HSE06 + a hydrogenic model with r2SCAN's band mass run on Al₃N₄Y (space group No. 8), hafnium-for-yttrium substitution (Hf_Y), an ordered alloy (remark: spin-orbit coupling matters here, and is left out; less sure for a partly filled d or f shell; the host's gap may be too narrow; this method missed its lab check) finished: (+/0) charge transition level above the VBM = 3.70 eV, (+/0) charge transition level below the CBM = 0.04 eV
r2SCAN+rVV10 + spin-orbit coupling run on silicon atom replacing gallium in a free-standing GaSe monolayer (remark: such values missed their lab check) finished: (+/-) charge transition level above the VBM = 1.89 eV, (+/-) charge transition level below the CBM = 0.68 eV, Fermi-level position of the +1/-1 charge-state transition, with the vacuum level as zero = -4.17 eV
DFT-HSE06 run on c-Si, substitutional tantalum (Ta_Si), net spin 0 μB at charge +1 and 1 μB at charge 0 finished: (+/0) charge transition level above the VBM = 0.35 eV, (+/0) charge transition level below the CBM = 0.79 eV [expt.: Si (Fd-3m): defect level above the valence band = 0.58 eV (for Ta, donor), defect level below the conduction band = 0.58 eV (for Ta, donor)]
DD-RSH-CAM run on corundum-type Ga₂O₃, aluminum-for-gallium substitution (Al_Ga) (remark: a charge may not be stable; the carriers may be the host's own; the host's gap may be too wide) finished: (2+/+) charge transition level above the VBM = 1.37 eV, (2+/+) charge transition level below the CBM = 4.53 eV
DFT-HSE06 run on zinc-blende CdS (space group F-43m), B on S's site finished: (3+/+) charge transition level above the VBM = 1.45 eV, (3+/+) charge transition level below the CBM = 0.66 eV, (+/-) charge transition level above the VBM = 1.86 eV, (+/-) charge transition level below the CBM = 0.25 eV
r2SCAN with HSE06 band edges run on corundum (Al₂O₃), tantalum interstitial defect (Taᵢ) (remark: a lower state may be missing; spin-orbit coupling matters here, and is left out; less sure for a partly filled d or f shell; the host's gap may be too narrow) finished: (+/0) charge transition level above the VBM = 7.04 eV, (+/0) charge transition level below the CBM = 1.06 eV, (0/2-) charge transition level above the VBM = 7.33 eV, (0/2-) charge transition level below the CBM = 0.77 eV
HISS run on HfO2 (space group Pca21), Lu on Hf's site, net spin 1 μB at charge 0 and 0 μB at charge -1 (remark: the same atoms are lower as another defect; the host itself traps this carrier about as well; this method missed its lab check) finished: (0/-) charge transition level above the VBM = 1.02 eV, (0/-) charge transition level below the CBM = 5.94 eV
HISS run on 4H-CSi (space group No. 186), iron interstitial defect (Feᵢ), net spin 3 μB at charge +1 and 2 μB at charge 0, in a metastable form at charge 0 (remark: this method missed its lab check) finished: (+/0) charge transition level above the VBM = 2.68 eV, (+/0) charge transition level below the CBM = 1.01 eV
DFT-r2SCAN run on interstitial Sr atom in organosilicate glass (SiCOH) with CH3:Si = 1:1, mean over cells' lowest sites (remark: not checked against measurements; the glass is a bond-switching model) finished: (2+/0) charge transition level above the VBM = 3.46 eV
r2SCAN+rVV10 + spin-orbit coupling run on Se-substitutional Sn in freestanding ML 2H-WSe₂ (remark: such values missed their lab check) finished: (-/2-) charge transition level above the VBM = 1.78 eV, (-/2-) charge transition level below the CBM = -0.37 eV, Fermi-level position of the -1/-2 charge-state transition, with the vacuum level as zero = -3.31 eV
dielectric-dependent range-separated hybrid r2SCAN run on N on Se's site in free-standing monolayer SnSe (puckered) (remark: the defect holds the carrier little better than the perfect sheet does; an unsure charge correction; a charge is only barely stable; such values missed their lab check) finished: (-/2-) charge transition level above the VBM = 1.98 eV, (-/2-) charge transition level below the CBM = 0.21 eV, Fermi-level position of the -1/-2 charge-state transition, with the vacuum level as zero = -3.11 eV
r2SCAN+rVV10 + spin-orbit coupling run on Hf_Zr point defect in suspended monolayer 1T-ZrS₂ (remark: such values missed their lab check) finished: (2+/0) charge transition level above the VBM = -0.49 eV, (2+/0) charge transition level below the CBM = 1.99 eV, Fermi-level position of the +2/0 charge-state transition, with the vacuum level as zero = -7.25 eV
G0W0@r2SCAN + r2SCAN relaxation energies run on A-La₂O₃, rhenium-for-lanthanum substitution (Re_La) (remark: spin-orbit coupling matters here, and is left out; less sure for a partly filled d or f shell; r2SCAN misplaces the host's 4f levels; the host's gap may be too narrow; not converged with the cell's size; not checked against measurements) finished: (4+/3+) charge transition level above the VBM = 1.72 eV
DD-r2SCAN run on m-O₂Zr, rhodium-for-zirconium substitution (Rh_Zr), net spin 1 μB at charge 0 and 0 μB at charge -1 finished: (0/-) charge transition level above the VBM = 2.15 eV, (0/-) charge transition level below the CBM = 3.86 eV
r2SCAN with HSE06 band edges run on cubic GaP, hydrogen-for-phosphorus substitution (H_P) finished: (2+/0) charge transition level above the VBM = 0.74 eV, (2+/0) charge transition level below the CBM = 1.52 eV
DD-r2SCAN run on ordered Hf₀.₅Zr₀.₅O₂ (space group No. 7), magnesium-for-hafnium substitution (Mg_Hf), an ordered alloy, in its lowest form at each charge (remark: not checked against measurements) finished: (-/2-) charge transition level above the VBM = 1.53 eV, rate of change with pressure of ET − EV for the (-1/-2) level = 7 meV/GPa, shift per unit pressure of the (-1/-2) trap depth measured from the conduction band edge, EC − ET = 7 meV/GPa
DD-RSH-CAM run on zinc-blende Ge₀.₅Si₀.₅ (space group No. 216), strontium-for-germanium substitution (Sr_Ge) (remark: not converged with the cell's size) finished: (0/-) charge transition level above the VBM = 0.42 eV, (0/-) charge transition level below the CBM = 0.59 eV
r2SCAN+rVV10 + spin-orbit coupling run on S-substitutional Cl in freestanding ML 2H-MoS₂ (remark: such values missed their lab check) finished: (+/0) charge transition level above the VBM = 1.12 eV, (+/0) charge transition level below the CBM = 0.61 eV, Fermi-level position of the +1/0 charge-state transition, with the vacuum level as zero = -5.01 eV, (0/-) charge transition level above the VBM = 1.97 eV, (0/-) charge transition level below the CBM = -0.24 eV, Fermi-level position of the 0/-1 charge-state transition, with the vacuum level as zero = -4.16 eV
DFT-HSE06 run on wurtzite OZn (space group No. 186), nitrogen interstitial defect (Nᵢ), net spin 1 μB at charge +2 and 2 μB at charge +1, in a metastable form at charge +2 (remark: one charge is never the lowest (negative U)) finished: (2+/+) charge transition level above the VBM = 0.05 eV, (2+/+) charge transition level below the CBM = 2.50 eV
DFT-HSE06 run on hexagonal BN, ruthenium-for-boron substitution (Ru_B) (remark: less sure for a partly filled d or f shell; a charge may not be stable; the host's gap may be too narrow) finished: (2-/3-) charge transition level above the VBM = 5.42 eV, (2-/3-) charge transition level below the CBM = 0.09 eV
r2SCAN+rVV10 run on S on Hf's site in free-standing monolayer 1T-HfS2 (remark: one charge is never the lowest in HSE06 (negative U); such values missed their lab check) finished: (0/-) charge transition level above the VBM = 1.52 eV, (0/-) charge transition level below the CBM = 0.10 eV, Fermi-level position of the 0/-1 charge-state transition, with the vacuum level as zero = -5.18 eV, (-/2-) charge transition level above the VBM = 1.60 eV, (-/2-) charge transition level below the CBM = 0.03 eV, Fermi-level position of the -1/-2 charge-state transition, with the vacuum level as zero = -5.11 eV
r2SCAN with HSE06 band edges run on C (space group No. 227), hydrogen interstitial defect (Hᵢ) (remark: the host's gap may be too narrow; not checked against measurements) finished: (+/0) charge transition level above the VBM = 1.52 eV, (+/0) charge transition level below the CBM = 3.78 eV, (0/-) charge transition level above the VBM = 3.94 eV, (0/-) charge transition level below the CBM = 1.36 eV
DD-RSH-CAM run on α-N₄Si₃, iron-for-silicon substitution (Fe_Si), on the 6c site with 4 N neighbours at a mean 1.74 Å (remark: less sure for a partly filled d or f shell; this method missed its lab check) finished: (0/-) charge transition level above the VBM = 1.35 eV, (0/-) charge transition level below the CBM = 5.90 eV, (-/2-) charge transition level above the VBM = 4.96 eV, (-/2-) charge transition level below the CBM = 2.29 eV
r2SCAN with HSE06 band edges run on PbZrO3 (space group Pbam), H on O's site, on the 4g site with 2 Zr + 1 Pb neighbours at a mean 2.21 Å (remark: the host's gap is unsure; the carriers probably lie mostly on the host's atoms; this method missed its lab check) finished: (+/-) charge transition level above the VBM = 3.33 eV, (+/-) charge transition level below the CBM = 0.52 eV